Computed values

PET-MAD-S 1.6+D3(BJ) (machine-learned potential) predicts that SbNbO₄ [Cmc2₁, #36] has a lowest optical phonon at the zone centre (negative if imaginary) of 53.90 cm⁻¹.

r²SCAN predicts that GaAlP2 [I-42d] has a density of 3.233 g/cm³, a mean distance to the nearest neighbour of 2.365 Å, a lattice constant a of 5.461 Å, a lattice constant c of 10.93 Å and a shortest distance from Ga to another atom of 2.365 Å.

r²SCAN gives InAlRbCsO₄ [P2/m, #10] a mean electron mass of 0.39 m_e.

r²SCAN predicts that AuCa [Cmcm, #63] has a lowest optical phonon at the zone centre (negative if imaginary) of 59.78 cm⁻¹.